molybdenum monophosphide [P-6m2, no. 187], F at a vacancy trap on the Mo sublattice, F coordination: 2 Mo + 4 P; RPBE on rescaled r²SCAN geometries (remark: not checked against measurements); binding energy of interstitial fluorine to the vacancy excluding ZPE (positive for attraction): 2.08 eV; Eb(F–vacancy) for interstitial F (positive = bound, incl. r²SCAN ZPE): 2.10 eV
amorphous In-Ga-Zn-O (In:Ga:Zn = 3:1:1), hydroxyl's O at interstitial H (charge +1); r2SCAN meta-GGA (remark: such values missed their lab check; a learned potential made the glass; some sites aren't minima in HSE06; some sites include a lasting rearrangement of the glass); average absolute ¹⁷O quadrupole coupling constant C_Q for 32 sites: 5.37 MHz; smallest absolute ¹⁷O quadrupole coupling constant C_Q among 32 sites: 3.30 MHz; max abs(C_Q) of ¹⁷O over 32 sites: 6.94 MHz; 1σ scatter of absolute ¹⁷O C_Q values over 32 sites: 0.93 MHz; mean magnitude of the ¹⁷O quadrupolar coupling constant C_Q over the 5 sites coordinated by 2 In and 1 Zn: 5.70 MHz; ⟨abs(C_Q)⟩ of ¹⁷O over 13 sites bonded to 3 In: 5.27 MHz
Nb substituting for one Ru atom at a depth of 0.3 Å in Ru(10-11); r²SCAN+rVV10 on rescaled rev-vdW-DF2 geometries (remark: the same calculation in rev-vdW-DF2 missed its lab check on pure metals); energy to replace one ruthenium atom with niobium using the elemental solids as reservoirs: -0.83 eV; segregation energy E_seg with respect to the same type of site at a depth of 4.4 Å (negative if this site is favoured): -0.19 eV
Cu [Fm-3m], Ge-O pair (Ge on Cu's site and interstitial O), 108-site supercell, 1.82 Å apart, sharing no host neighbours, O beside 3 Cu; r2SCAN meta-GGA (remark: not checked against measurements); Eb (positive if bound): -0.285 eV
reaction of Sn(OH)–OSnOH (model compound for SnO) with HF and the H3O⁺ ion that cleaves the Sn–O linkage in water, pathway with the new ligand coordinating to the metal first, 3 additional explicit waters, preformed etchant complex at 1 mol/L; LC-ωPBE-D3(BJ)/SMD//B3LYP-D4 (remark: this method missed its lab check; includes the metal's uptake of water; the metal may hold too few waters; forms with a further bridge, which can be much lower, were left out); free energy of the pre-reaction complex with respect to the isolated reactants at 25 °C: -132.4 kJ mol⁻¹; ΔG_TS1 relative to the sum of the isolated reactants (Sn–F bond making, T = 25 °C): -115.1 kJ mol⁻¹; Gibbs free energy change from the separated reactants to the bond-intact intermediate bearing a new non-water ligand on the metal center at 25 °C: -160.4 kJ mol⁻¹; Gibbs energy ΔG of the post-reactive complex relative to the reactants at infinite separation (25 °C): -141.0 kJ mol⁻¹
cubic boron nitride, vanadium replacing B, spin-polarized, total moment 1 μB at charge state +1 and 2 μB at charge state 0; DD-r²SCAN (remark: such barriers missed their lab check, and real ones can be far lower); Eb,p (classical, CC diagram, q = 0 before capture): 1.40 eV; hole capture barrier from Marcus theory (initial charge state 0): 1.14 eV
interstitial H atom near the interface of an Al2O3 layer on Ge(001), 3.9 Å on the Ge side of interface 1, the top Ge(001) face under Al2O3, coordinated by 2 Ge at charge +1 and by 1 Ge at charge -1; TASK (remark: one site in one model; a metastable level in HSE06; the same calculation in HSE06 missed its lab check); (+1/0) charge transition level above the Ge VBM: 0.31 eV; (0/-1) charge transition level above the Ge VBM: 0.35 eV
Ge-O bond breaking by HCl(aq) in GeO2 modeled as a Ge(OGeH3)2(OH)-OGeH3 cluster, microsolvated by 3 additional H2O, c(preassociated etchant) = 1 mol/L, associative path; r²SCAN-D4/SMD//B3LYP-D4 (remark: this method missed its lab check); overall free-energy barrier ΔG‡ (25 °C, largest climb from the reactants or any earlier minimum): 31.7 kJ mol⁻¹; log10 of the Eyring rate constant per bond (s⁻¹) at 25 °C and 1 M preassociated etchant: 7.2
α-gallium mononitride, (Si_Ga–N_i) defect complex, charge +1, Cs symmetry, local vibrational mode: the 8th highest of 11, in a phonon gap; r2SCAN meta-GGA (remark: its lab check passed, but had no case like this); ν_harm: 484 cm^-1; harmonic vibrational frequency with the defect's ¹⁴N replaced by ¹⁵N: 480 cm^-1; harmonic frequency with the defect's ²⁸Si replaced by ³⁰Si: 483 cm^-1
hydroxylated m-ZrO2(-111) at a bridging OH coverage of 4.5 nm⁻², intact adsorbed Si(nPr)(OMe)3, adsorbate coverage of 0.75 per nm²; r²SCAN on r²SCAN+rVV10 geometries (remark: a bond of the surface opens); change in the vacuum energy level from the adsorbate-free to the adsorbate-covered surface: -0.71 eV
gaseous SnMe(CF3), name: methyl(trifluoromethyl)tin; G0W0@ωB97X-D3(BJ)//ωB97X-D3(BJ) (remark: not checked against measurements); EB of occupied level 8 (numbered from the HOMO, degenerate levels grouped): 16.2 eV; EB of occupied level 9 (numbered from the HOMO, degenerate levels grouped): 18.7 eV; EB of occupied level 10 (numbered from the HOMO, degenerate levels grouped): 19.2 eV; EB of occupied level 11 (numbered from the HOMO, degenerate levels grouped): 22.5 eV; EB of occupied level 12 (numbered from the HOMO, degenerate levels grouped): 22.6 eV; EB of occupied level 13 (numbered from the HOMO, degenerate levels grouped): 37.2 eV
NbP [I41md], free-standing 1.09 nm thick (112) film, 10 atomic layers, unlike faces with the top one Nb-terminated, with 3.4 N atoms/nm² adsorbed in an ordered layer on the top face; PBEsol on rescaled r²SCAN geometries (remark: functionals differ widely on its moments); density of states at the Fermi energy per conductor atom: 0.401 states/(eV atom)
iridium [Fm-3m, no. 225], randomly distributed substitutional Mo on Ir sites, c = 12.0/100 per lattice site; DFT (PBEsol); density ρ: 21.1 g/cm^3; volumetric strain with respect to the ideal crystal with an equal number of sites (error bar of at least 0.5 percentage points): 0.6 %
unmodified rhodium (111), ordered monolayer of the carboxylic acid C9H18O2 (R-COOH → RCOO* + ½ H2, R = octyl); optB88-vdW on rev-vdW-DF2 geometries (remark: not checked against measurements; a small difference, which magnifies errors); reaction energy ΔEr per molecule inserted into the monolayer (from 4.02 to 4.60 molecules/nm², negative if downhill): -1.8 eV; reaction energy ΔEr per molecule inserted into the monolayer (from 4.60 to 5.36 molecules/nm², negative if downhill): -1.7 eV
diamond cubic elemental silicon [Fd-3m, no. 227], (Bi_Si–Bi_Si) defect complex, spin-polarized, total moment 1 μB at charge state +1 and 0 μB at charge state 0; HSE06 hybrid DFT (remark: one charge is never the lowest (negative U); it has rearranged away from the named sites; the pair isn't bound at some charges; one vibration describes it poorly; such barriers missed their lab check, and real ones can be far lower); Eb,p (classical, CC diagram, q = 0 before capture): 1.35 eV
conversion of surface-bound SiC(CH3)(NCH3)2 to Me-amd and atomic silicon adsorbates on cobalt (0001), Me-amd: N,N'-dimethylacetamidinate; r²SCAN+rVV10//rev-vdW-DF2 (remark: not checked against measurements); reaction energy at infinite separation of the adsorbed species: -0.81 eV